- diamond cubic Si (space group No. 227), $\mathrm{Ni_{Si}}$, net charge -1, 1 unpaired e⁻, 1E20 defects/cc, temperature 300 K, relaxation-time approx., free-carrier scattering omitted: r²SCAN + T-matrix and Boltzmann transport (remark: this method missed its lab check on dopants that give free carriers; leaves out scattering by the defect's spin or reorientation; rough, as its electronic state depends on the k-points; sensitive to a small gap between the defect's levels) frequency below which phonons carry 50% of the heat 3.5 THz, MFP at the 50% point of the phonon thermal conductivity accumulation function 65 nm
- the gas-phase oxidative addition Mo(CH2CHCH2)Cp(CO) + HCl → MoH(CH2CHCH2)CpCl(CO): ωB97X-D3(BJ) (remark: a species has a lower, rearranged form; the path may end in a higher isomer of the product) entropy of reaction at 298 K and 1 bar -150.6 J/(mol K), ΔZPE of reaction 13.4 kJ/mol
- Ir_Ru defect 0.7 Å below the Ru(10$\bar{1}$0) surface: RPBE on rescaled rev-vdW-DF2 geometries (remark: the same calculation in rev-vdW-DF2 missed its lab check on pure metals) energy to replace one ruthenium atom with iridium using the elemental solids as reservoirs -0.32 eV, energy of segregation from the corresponding site 4.6 Å deep to this site (negative if favorable) -0.08 eV
- h-BN (space group P63/mmc), C on N's site, net spin 1 μB at charge 0 and 0 μB at charge -1: hybrid DFT (HSE06) E(-1/0) - E$_{VBM}$ 2.43 eV, E$_{CBM}$ - E(-1/0) 3.12 eV